First-principles data

crystal	case	functional	remark	ΔΦ$_{Bn}$ (doped − undoped) [eV]
B_Ge at the NiGe(212)/Ge(001) interface	1.55×10¹⁴ atoms/cm²	HSE06	a coarse k-mesh; this method puts another site lower; an idealized interface; the same calculation in r2SCAN failed its lab check	0.07
Mg_Ga at the Pt(001)/GaN(0001) interface	1.42×10¹⁴ atoms/cm²	r2SCAN	a lone dopant may differ; an idealized interface; this method failed its lab check on Si and Ge	0.23
Sb in place of Si at the interface of CoSi2(111) on Si(111), type B	1.95×10¹⁴ per cm²	r2SCAN	a lone dopant may differ; an idealized interface; this method failed its lab check	-0.31
Ge in place of In at the interface of TiN(001) on InP(001)	0.72×10¹⁴ per cm²	r2SCAN	a nearly equal site gives another shift; the Fermi level reaches a band edge; an idealized interface; this method failed its lab check on Si and Ge	-0.06
Al_Si at the IrSi(001)/Si(111) interface	1.3×10¹⁴ atoms/cm²	r2SCAN	another sort of site lies lower; an idealized interface; this method failed its lab check	-0.09
Co in place of Mo at the interface of MoSi2(110) on Si(111)	1.95×10¹⁴ per cm²	r2SCAN	an idealized interface; this method failed its lab check	-0.24
Sb substituting for Si at the NiSi(001)/Si(001) interface	1.12×10¹⁴ atoms/cm²	r2SCAN	a lone dopant may differ; an idealized interface; this method failed its lab check	-0.18
Al in place of Si at the interface of C49-TiSi2(010) on Si(001)	1.69×10¹⁴ per cm²	HSE06	a nearly equal site gives another shift; an idealized interface; the same calculation in r2SCAN failed its lab check	0.26